{"formula": "CoTi3Hf3SeS", "sg": "#174", "case": "-1.6% biaxial strain in the (0001) plane", "xc": "HSE06", "volume [Å³/atom]": 15.9}
{"formula": "FeMnNb", "sg": "#74", "case": "+2% uniaxial strain along [100]", "xc": "PET-OMat-S (machine-learned potential)", "volume [Å³/atom]": 13.2}
{"formula": "ReNb8", "sg": "#139", "xc": "HSE06", "volume [Å³/atom]": 17.4}
{"formula": "MnVO4", "sg": "Cmmm", "xc": "PBEsol", "volume [Å³/atom]": 9.4}
{"formula": "C4H6P10", "sg": "P21/c", "xc": "r²SCAN+D3(BJ)", "volume [Å³/atom]": 15.2}
{"formula": "WNbS4", "sg": "#160", "xc": "r²SCAN+D3(BJ)", "volume [Å³/atom]": 18.5}
{"formula": "Li2YbLuF8", "sg": "I-4", "xc": "SevenNet-0 (machine-learned potential)", "volume [Å³/atom]": 11.9}
{"formula": "Fe3Ce2LaGe9", "sg": "#42", "case": "+0.5% biaxial strain in the (001) plane", "xc": "r2SCAN", "volume [Å³/atom]": 18.3}